Calculated properties

Calculations on SiH₂I₂ on the fully Si–CH₃ terminated Si(111) surface (non-dissociative adsorption, θ = 0.87 nm⁻²) with r²SCAN+rVV10 yield a smallest interatomic distance between non-bonded adsorbate I and surface H atoms of 3.32 Å, a largest I-Si bond length change upon adsorption of 0.003 Å and a largest Si-H bond length change upon adsorption of 0.001 Å.